HISS gives VIrGa(101̄0) (P6̄2m, #189) (12.4 Å thick) (remark: doubtful: the cells may be in different spin or electronic states, so their differences needn't come from the stated change) an electronic density of states near the Fermi level (within about 0.2 eV) of 0.408 states/eV per atom.

PBEsol gives Hf2MoZn2 (Cmmm) an electronic density of states near the Fermi level (within about 0.2 eV) of 0.805 states/eV per atom, a Voigt–Reuss–Hill shear modulus of 36.08 GPa, a VRH Young's modulus of 99.20 GPa, a VRH Poisson's ratio of 0.375, a polycrystalline longitudinal sound velocity of 4.009 km/s and a transverse elastic wave velocity in the polycrystal of 1.794 km/s.